DFT results

Calculations on a sheet of InSbO3 [R-3] (2 layers) with PBEsol+D3 yield a directionally averaged hole effective mass (harmonic mean) of 2.055 m_e.
Calculations on HfP2O6F2 [P-3m1] with DFT (LDA) (remark: doubtful) yield a directionally averaged hole effective mass (harmonic mean) of 2.160 m_e.
With DFT (LDA), we obtain for Rb2CdSnCl6 [R-3] a directionally averaged hole effective mass (harmonic mean) of 0.710 m_e.
With GLLB-SC, we obtain for a two-dimensional (2D) nanosheet of CoCl3 (cobalt(III) chloride) [C2/m] (2 layers thick) (remark: doubtful) a directionally averaged hole effective mass (harmonic mean) of 3.347 m_e.
With DFT (LDA), we obtain for TlInF3 (thallium indium fluoride) [I4/mmm] a directionally averaged hole effective mass (harmonic mean) of 3.140 m_e.
Calculations on In2Ga4Te5Se [Cm] with mTASK yield a directionally averaged hole effective mass (harmonic mean) of 0.456 m_e.
With HSE03, we obtain for ordered In0.25Al0.75As0.5Sb0.5 [P3m1] (remark: doubtful: the gap is so narrow that the bands may be inverted) a directionally averaged hole effective mass (harmonic mean) of 0.193 m_e.
With DFT-r2SCAN, we obtain for a two-dimensional (2D) nanosheet of TiSn3S8 (titanium tin sulfide) [P2/m] (thickness 1 layer) a directionally averaged hole effective mass (harmonic mean) of 0.334 m_e.
With SCAN+rVV10, we obtain for Hf4TeSe3H4I4 [R3m] a directionally averaged hole effective mass (harmonic mean) of 0.698 m_e.
With DFT-PBEsol, we obtain for BeZnSnGeP4 [I-4] a directionally averaged hole effective mass (harmonic mean) of 0.207 m_e, a modulus of rigidity (Hill average) of 49.83 GPa, a Hill-averaged Young's modulus of 124.0 GPa, a C11 of 125.6 GPa, a C12 of 57.14 GPa and a C13 of 57.46 GPa.
With OFR2, we obtain for Zn3SSeTe [Imm2] a directionally averaged hole effective mass (harmonic mean) of 0.262 m_e.
With mBJ, we obtain for ordered Mg0.25Cd0.125Zn0.625O [Pm] a directionally averaged hole effective mass (harmonic mean) of 1.225 m_e.
Calculations on a two-dimensional (2D) nanosheet of SnPtSe4 (tin platinum selenide) [C2/m] (3 layers thick) with r²SCAN+rVV10 yield a directionally averaged hole effective mass (harmonic mean) of 0.366 m_e.
Calculations on Ba2Bi2O2Te3 [C2/m] with vdW-DF2 yield a directionally averaged hole effective mass (harmonic mean) of 0.345 m_e.
Calculations on ordered Mg0.2Cd0.8S0.6Se0.4 [Cm] with DFT-r2SCAN yield a directionally averaged hole effective mass (harmonic mean) of 0.449 m_e.
Calculations on a two-dimensional (2D) nanosheet of Tl2ReBr6 (thallium rhenium bromide) [C2/m] (thickness 1 layer) with HSEsol (remark: not the ground state) yield a directionally averaged hole effective mass (harmonic mean) of 1.183 m_e and a maximum local spin moment of 2.220 μB.